[DFT (PBEsol)] Mo3Nb7 (C2/m, no. 12): bulk modulus = 210 GPa
[PET-OMat-S (machine-learned potential)] Lu3NiGa2Mg3 (P-62m): bulk modulus = 64 GPa
[DFT (PBEsol)] Fe3Pt2Pd3 (P-4m2, no. 115), +1.5% biaxial strain in the (001) plane: net magnetic moment = 1.3 μB/atom
[r2SCAN meta-GGA] Rb2Ag2HfSe4 (C222, no. 21): formation energy = -1.1 eV/atom
[DFT-LDA] CdZn2STe2 (C222, no. 21): density of states within about 0.2 eV of the Fermi level = 0.022 states/eV per atom
[r2SCAN meta-GGA] Ru3CoNiAl5 (P4mm, no. 99), at 4 GPa: volume = 12 Å³/atom
[r2SCAN meta-GGA] Au2InGa2 (P63/mmc, no. 194), +1% uniaxial strain along [0001]: volume = 20 Å³/atom
[DFT (PBEsol)] Zn2SiO4-V, -3% biaxial strain in the (001) plane: energy relative to the unstrained cell = 17.68 meV/atom, mean in-plane stress, positive in tension = -9.883 GPa